Computed values

According to r2SCAN+rVV10 shifted to the HSE06 gap, KTl2GaCl6 in No. 164 has a threshold energy for direct absorption of 1 per micrometer of 5.34 eV, a computed absorption onset relative to the band gap of 0.83 eV, a threshold energy for direct absorption of 10 per micrometer of 5.52 eV, an α_direct at λ = 589 nm of 0.00 per μm and an ideal solar cell efficiency for a 0.5 μm thick absorber with direct absorption only of 0.0 %. At the r2SCAN+SOC level, BaCN2 in No. 62 shows a valence-band spin splitting Δv of 0.00 meV, a VB spin-splitting coefficient α of 0.00 eV Å, a CB spin splitting of 0.00 meV and a coefficient α of the linear-in-k spin splitting in the conduction band of 0.00 eV Å. According to r2SCAN meta-GGA, LaPt4Ag in No. 216 has a B0 of 170 GPa. According to r2SCAN meta-GGA, Zr4RhBi2 in I4/mcm has a Re(ε) at 633 nm of 3.7 and an absorptive part ε2 of the complex permittivity for 633 nm light of 19. According to r2SCAN meta-GGA, Sr2GaTaO6 in No. 12 has an electron band mass of 1.60 mₑ. According to r2SCAN shifted to the HSE06 gap, GdIn3S6 in No. 11 has a computed absorption onset relative to the band gap of 0.29 eV, a threshold energy for direct absorption of 10 per micrometer of 3.00 eV, an α_direct at λ = 589 nm of 0.00 per μm and an ideal solar cell efficiency for a 0.5 μm thick absorber with direct absorption only of 15.8 %. According to r2SCAN meta-GGA, La2IrGe3 in No. 191 has an occupation n_5d per La atom of 2.0, a barycentre of the filled part of the La 5d band referenced to the Fermi energy of -2.51 eV, an occupation n_4f per La atom of 0.2, a barycentre of the filled part of the La 4f band referenced to the Fermi energy of -1.68 eV, an occupation n_5d per Ir atom of 8.1 and a barycentre of the filled part of the Ir 5d band referenced to the Fermi energy of -2.53 eV. At the HSE06 hybrid DFT level, Tl2MnF8 in No. 2 shows a computed smallest valence-to-conduction band separation at the same k-point of 0.57 eV.